DFT results

When In5GaAs2P4 (P1) is calculated with r²SCAN0 (remark: doubtful: it includes the strain energy of another functional's geometry), the mixing energy relative to Ga3AsP2 and In3AsP2 in the Cc structure is 10.61 meV/atom.